First-principles data

ordered Zn0.6Hg0.4S0.2Te0.8 in R3m, keeping the Cd3Hg2STe4 lattice / DFT-PBEsol / avg. NN distance r_NN 2.704 Å / average nearest-neighbor distance at the 4-coordinate Zn site 2.724 Å
barium zinc fluoride (Ba2ZnF6) in I4/mmm, under biaxial strain of -3% in the (110) plane, other dimensions fixed / DFT-HSE06 / avg. NN distance r_NN 2.241 Å / shortest Zn–neighbor distance in the first coordination shell 1.941 Å / maximum first-shell Zn–neighbour separation r_max 2.038 Å